First-principles data

LaY3Rh3PtSbTe3 (space group Amm2), temperature: 300 by r2SCAN+rVV10 => c-axis lattice thermal conductivity at 300 K from the Boltzmann transport equation with r2SCAN 1.68 W/mK
HfGe4S6 (space group R3c) by r2SCAN+rVV10 => ρ_calc 4.52 g cm⁻³, signed distance to the hull of all other phases (positive above) 219 meV atom⁻¹, E_coh per atom 4.25 eV atom⁻¹
GaPt (space group P6̄2m) by DFT (r2SCAN) => net magnetic moment μ 0.00 μB/atom
ordered In₀.₅Al₀.₅P (space group I4̄2d) by r2SCAN+rVV10 => ΔHf -0.54 eV atom⁻¹